Simulation summary

Calculations on an O atom (bonded to 1 Ga and 3 Zn; 3.45 Å from the defect) at interstitial H (charge +1; as a hydroxyl; nearest metals Ga at 2.5 Å, Zn at 2.5 Å, Zn at 2.5 Å, Zn at 2.6 Å and Ga at 3.0 Å) in amorphous InGaZnO₄ with LAK on r2SCAN geometries (remark: such values missed their lab check; a learned potential made the glass) yield a ¹⁷O quadrupolar coupling constant C_Q of -2.49 MHz.